MgPb$_2$SeTe$_2$ (I4mm) was studied in DFT (PBE), where its calculated E$_{gap}$ equals 0.27 eV.
Within DFT (PBEsol), titanium dioxide(B) (C2/m) (-3% uniaxial strain parallel to [010]) (remark: doubtful) is found to have a hole effective mass (harmonic mean over directions) of 2.890 m₀. Experiment gives unstrained TiO2 (anatase, I41/amd) a hole mass of 0.8 m_e (298 K).
Within PET-OMat-S (machine-learned potential), Ni$_2$CoGeSi$_2$ (Pm) ((001) biaxial strain, ε = +1.5%) is found to have an energy relative to the unstrained structure of 2.913 meV atom⁻¹ and an average in-plane stress (σ$_{xx}$ + σ$_{yy}$)/2 (tensile > 0) of 2.577 GPa.
Within RPBE, Zr$_2$PbSrO$_6$ (I$\bar{4}$2m) (remark: doubtful) is found to have an electron effective mass m* of 0.51 m₀.
Al$_2$Rh$_6$Nb$_3$Ti (P$\bar{3}$m1) was studied in PET-OMat-S (machine-learned potential), where its formation energy per atom equals -0.59 eV atom⁻¹.
Al$_4$SbPAs$_2$ (Pm) (-0.75% uniaxial strain parallel to [001]) was studied in DFT (PBEsol), where its longest As–X distance (X = first-shell neighbor) equals 2.499 Å.
AlB2-type yttrium diboride (+0.75% uniaxial strain parallel to [1$\bar{1}$00]) was studied in DFT (PBEsol), where its average Poisson strain equals -0.109 %.
Within DFT (PBEsol), ordered In$_{0.75}$Ga$_{0.25}$N (P6$_3$mc) is found to have an average volume per atom of 14.4 Å³/atom.
ordered Ge$_{0.75}$Si$_{0.25}$O$_2$ (C2/m) was studied in DFT (PBEsol), where its lattice constant a equals 8.723 Å, its length of lattice vector b equals 5.672 Å, its c-axis length equals 4.378 Å, its density ρ equals 5.734 g cm⁻³, its mean NN distance equals 1.827 Å and its ∠(a, c) of the conventional cell equals 90.20 °.
MoVTaSi$_6$ (P2) was studied in DFT (PBE), where its formation energy per atom equals -0.46 eV atom⁻¹.
Within PET-OMat-S (machine-learned potential), VSiC$_2$ (P$\bar{4}$m2) is found to have an average volume per atom of 11.2 Å³/atom.
PtRuCo2Si8 (Pmm2, no. 25) was studied in DFT (PBEsol), where its DOS near E$_F$ (about ±0.4 eV) equals 0.397 states/eV per atom.
HfZrGe2S8 (P2) was studied in DFT (PBE), where its electron effective mass m* equals 0.42 m₀.
Within rSCAN, TiHfCN (R3m) is found to have a DOS near E$_F$ (about ±0.2 eV) of 0.296 states/eV per atom and a mean carrier speed at the Fermi energy of 6.668 10⁵ m/s.
Within TPSS, NaO$_3$Cl (P2$_1$/m) is found to have an electron effective mass m* of 2.40 m₀.
GeSi$_2$N$_4$ (Cc) (-2% uniaxial strain parallel to [001]) was studied in MACE-MPA-0 (machine-learned potential), where its energy relative to the unstrained structure equals 5.735 meV atom⁻¹ and its uniaxial normal stress (compression negative) equals -8.944 GPa.